a free-standing (-111) film of 6 cation layers cut from monoclinic (P21/c) Hf0.5Zr0.5O2 (Hf and Zr in alternate planes, with 2 H2O taken up on each face, doped with 2 Gd for Hf and 1 O vacancy per 44 Å² cell, dopants in the middle layers) was studied in PBEsol on r2SCAN+rVV10 geometries (remark: not checked against measurements), where its dopant solution energy (bixbyite Gd$_{2}$O$_{3}$ consumed, monoclinic HfO$_{2}$ formed) equals 0.667 eV per Gd.